First-principles data

Within RPBE//rev-vdW-DF2, the reaction MoHCp(CO)3* → MoH(CO)3* + (Cp)* on Mo(110) precovered with 1.7 (Cp) per nm² (periodic surface cell of 1.75 square nanometres) (remark: only an estimate, as no saddle converged) is found to have a transition-state energy referenced to the vapor-phase reactant of 0.67 eV.
Within rev-vdW-DF2, the reaction Ru(CH2CHCHCH2)(PhEt)* → Ru(CH2CHCCH2)(PhEt)* + H* on Ru(10-15) precovered with 1.2 PhEt per nm² (1.69 nm² cell, PhEt: ethylbenzene) (remark: this method missed its lab check on clean surfaces' barriers) is found to have a transition-state energy referenced to the vapor-phase reactant of -4.30 eV.
the reaction Rh(acac)(cod)* → Rh(cyclo[CH2CH2CHCHCH2CHCHCH])(acac)* + H* on Rh(111) precovered with 5.7 CO per nm² (1.57 nm² cell, acac: acetylacetonate, cod: 1,5-cyclooctadiene) was studied in optB88-vdW//rev-vdW-DF2 (remark: the same calculation in rev-vdW-DF2 missed its lab check on clean surfaces' barriers; any barrier to entering the layer is left out), where its transition-state energy referenced to the vapor-phase reactant equals -2.22 eV.
Within RPBE//rev-vdW-DF2, the reaction Ir(MeCp)(chd)* → Ir(cyclo[CH2CHCHCHCHCH])(MeCp)* + H* on Ir(211) precovered with 7.7 CO per nm² (1.82 nm² cell, chd: 1,3-cyclohexadiene) (remark: any barrier to entering the layer is left out) is found to have a transition-state energy referenced to the vapor-phase reactant of 3.60 eV.